| compound | symmetry | system | theory | remark | result | measured |
|---|---|---|---|---|---|---|
| ordered CuAlTe₁.₅S₀.₅ | C2 | Co-on-Cu substitution, in the growth that favours it most | r2SCAN+rVV10 with HSE06 band edges | further charges may be stable | formation energy with Fermi level at valence band top (charge +1) 0.20 eV; formation energy with Fermi level at valence band top (charge 0) 0.81 eV; formation energy with Fermi level at valence band top (charge -1) 2.91 eV; formation energy with Fermi level at valence band top (charge -2) 5.33 eV; formation energy with Fermi level at valence band top (charge -3) 7.66 eV | - |
| Ba₅P₄ | Cmce | neutral missing P atom, site 8f at 0 0.1 0.6, P-rich | r2SCAN+rVV10 | - | unrelaxed formation energy 2.63 eV; change of net moment 1 μB | - |
| wolframite-type magnesium tungstate | - | Cl-on-O substitution, site 4g at 0.28 0.39 0.06 | r2SCAN with HSE06 band edges | further charges may be stable | transition level above valence band (+1/0) 3.75 eV; transition level below conduction band (+1/0) 1.10 eV | - |
| Mg3V2Al18 | Fd-3m | (100) surface, ending in 4 Al over Al and, on the other side, ending in 2 Al over MgAl4 | DFT (r2SCAN) | - | mean surface energy 1.27 J/m²; mean tensile surface stress averaged over directions 2.0 N/m | - |
| cubic yttrium oxide(111) slab | Ia3̄ | 3 O termination above 3 O and 3 O | DFT (r2SCAN) | - | outer atoms move out from slab middle (O) -0.09 Å | - |
| ZrCuKS₃ | Cmcm | missing K atom | r2SCAN with HSE06 band edges | - | transition level above valence band (0/-1) 0.01 eV; transition level below conduction band (0/-1) 1.48 eV | - |
| C₄H₃KN₂O₄(010) slab | C2/c | O termination above H, from the bulk band edges | r2SCAN+rVV10 | - | ionization potential 5.99 eV | - |
| SnCuEr₃S₇ | P6₃ | N-on-S substitution, site 2b at 1/3 2/3 0.82 | r2SCAN with HSE06 band edges | further charges may be stable | emission width at 300 K (electron capture at charge 0) 0.35 eV | - |
| ZnTmCsSe₃ | Cmcm | antisite Zn on the Tm sublattice, in the growth that favours it most | r2SCAN+rVV10 with HSE06 band edges | - | formation energy with Fermi level in mid gap 0.43 eV | - |
| Sr2MgTeO6 | C2/m | Sr vacancy | hybrid DFT (HSE06) | further charges may be stable | transition level above valence band (+1/-1) 0.70 eV; transition level below conduction band (+1/-1) 3.88 eV; transition level above valence band (-1/-2) 0.77 eV; transition level below conduction band (-1/-2) 3.81 eV | - |
| Mo₂Gd₂O₇ | I4₁/a | - | r2SCAN+U | - | volume 12.7 Å³ per atom | - |
| zinc telluride (ZnTe) | P6₃mc | Zn self-interstitial | hybrid DFT (HSE06) | further charges may be stable | transition level above valence band (+2/+1) 0.97 eV; transition level below conduction band (+2/+1) 1.36 eV; transition level above valence band (+1/0) 1.12 eV; transition level below conduction band (+1/0) 1.21 eV | - |
| La₁₀Se₁₉ | P4₂/n | N-on-Se substitution, site 8g at 0.07 0.61 0.75 | r2SCAN+rVV10 with HSE06 band edges | further charges may be stable | transition level above valence band (+1/-1) 0.06 eV; transition level below conduction band (+1/-1) 0.99 eV | - |
| Ga2CrMoO6 | C2/c | (001) surface, ending in 3 O over Ga | r2SCAN+U | - | filled surface states above valence top 0.63 eV; empty surface states below conduction bottom 0.42 eV; tensile surface stress averaged over directions 0.2 N/m | - |
| Au₂SrS₂ | I4₁/amd | S self-interstitial | r2SCAN+rVV10 with HSE06 band edges | further charges may be stable | zero phonon line (hole capture at charge -2) 1.72 eV; relaxation energy (hole capture at charge -2) 0.26 eV; mean phonon energy (hole capture at charge -2) 23 meV; lower bound on the Huang Rhys factor (hole capture at charge -2) 11.4; classical barrier to nonradiative capture (hole capture at charge -2) 2.02 eV; emission peak if radiative (hole capture at charge -2) 1.45 eV | - |
| scandium aluminate perovskite(001) slab | - | O termination above 2 O and Sc, from the bulk band edges | DFT (r2SCAN) | - | ionization potential 6.68 eV | - |
| Heusler SnMnPd₂ | - | - | DFT (r2SCAN) | - | net magnetic moment 1.09 μB per atom | saturation moment per atom 1.05 μB |
| Ac₃Si₂S₈I | C2/c | Zr-on-Ac substitution, site 8f at 0.2 0.38 0.68, in the growth that favours it most | r2SCAN+rVV10 with HSE06 band edges | - | formation energy with Fermi level in mid gap 1.67 eV | - |
| MgZr2Ag | P4mm | (100) surface, ending in MgZr over ZrAg | DFT (r2SCAN) | - | work function 3.28 eV | - |
| NaP15 | P-1 | Si on P's site, site 2i at 0.34 0.69 0.93, in the growth that favours it most | r2SCAN+rVV10 with HSE06 band edges | further charges may be stable | formation energy with Fermi level in mid gap 1.28 eV | - |
| iodine trichloride (ICl₃) | P2₁/c | H interstitial defect | r2SCAN+rVV10 with HSE06 band edges | - | zero phonon line (electron capture at charge +1) 1.57 eV; relaxation energy (electron capture at charge +1) 1.20 eV; mean phonon energy (electron capture at charge +1) 24 meV; lower bound on the Huang Rhys factor (electron capture at charge +1) 50.3; classical barrier to nonradiative capture (electron capture at charge +1) 0.03 eV | - |
| Al₈Cu₄U | I4/mmm | neutral missing U atom, U-rich | DFT (r2SCAN) | - | unrelaxed formation energy 2.19 eV; change of net moment 3 μB | - |
| ZnO₀.₉₆₄Se₀.₀₃₆ | P6₃mc | random substitutional alloy | hybrid DFT (HSE06) | - | calculated band gap 2.27 eV | - |
| β-strontium cyanamide | R3̄m | La-on-Sr substitution | r2SCAN with HSE06 band edges | further charges may be stable | unpaired electrons (charge +1) 0.00; unpaired electrons (charge 0) 1 | - |